Simulation summary

| compound | symmetry | method | remark | formation enthalpy [eV/atom] |
|---|---|---|---|---|
| Al3 Co1 Sc3 Sn2 | P-62m | optB88-vdW | - | -0.60 |
| K2LiP | R3m | PET-MAD-S 1.6 (machine-learned potential) | doubtful: it relaxed to a cell whose proportions differ from the given one's by over 8% | -0.44 |